Simulation summary

LAK on r²SCAN+rVV10 geometries gives F-doped 2H-WSe$_{2}$ (P63/mmc) with 2.08% of Se sites substituted (6.7×10²⁰ cm⁻³) (bulk layered crystal, periodic array of neutral dopants, at the undoped r2SCAN+rVV10 lattice, site symmetry m, no spin-orbit coupling) (remark: not checked against measurements; another form is close in energy, and other methods may prefer it) a doping-induced shift of the lowest majority-spin CBM sublevel of -0.006 eV, a lowest majority-spin CBM sublevel spectral weight of 81 %, a 2nd-lowest majority-spin CBM sublevel shift (doped minus undoped) of 0.177 eV and a SW of the second-lowest conduction-band-edge sublevel, majority spin of 7 %.